ωB97M-V/C-PCM//B3LYP-D4 predicts that HF attack on a GeH$_{2}$(SiH$_{3}$)-SiH$_{3}$ cluster representing SiGe with Ge–Si bond rupture in aqueous medium (direct reaction in 1 M etchant without forming an adduct, 3 extra explicit solvent waters) (remark: this method missed its lab check; ωB97M-V's barriers for Ge and SiGe are far above those from measured etch rates) has a Gibbs energy barrier at 25 °C (largest rise from the reactants or any minimum reached first) of 182.8 kJ/mol and a log10 of the Eyring rate per bond in s⁻¹ (25 °C, 1 mol/L of etchant) of -19.2.